First-principles data

Ni1 Ru1 Si4 (P4/mmm) was studied in GGA-PBEsol (remark: without LO-TO splitting), where its highest zone-center phonon frequency equals 394 cm⁻¹.

The (010) surface of Ge3 S1 Te2 (Cm) (8.1 Å thick film) was studied in HSE, where its calculated smallest direct gap equals 1.194 eV.